Calculations on the reaction O-H* + SiHCl3 → O-SiCl3* + H2 (first ligand exchange) on a-SiO$_2$ slab with a surface OH concentration of 4.1 per nm² (lateral cell size 1.45 nm²) with transition-state theory on r2SCAN+rVV10 (remark: this method missed its lab check on barriers; one patch of a glass that a learned potential made) yield a log10 of the number of barrier crossings per second per free site from the gas at 1 Torr and 100 °C of -7.4, a log10 of the number of barrier crossings per second per free site from the gas at 1 Torr and 200 °C of -5.8, a log10 of the number of barrier crossings per second per free site from the gas at 1 Torr and 300 °C of -4.6, a log10 of the number of barrier crossings per second per free site from the gas at 1 Torr and 400 °C of -3.9, a log10 of the rate constant (s⁻¹) for reaction from the adsorbed state at 100 °C of -4.1 and a log10 of the rate constant (s⁻¹) for reaction from the adsorbed state at 200 °C of -0.8.